1. Y<sub>3</sub>BO<sub>6</sub> [Cmc2<sub>1</sub>, orthorhombic]: a learned potential relative energy of the lowest competing CSP structure (this crystal = 0, both MLIP-relaxed) 7 meV atom⁻¹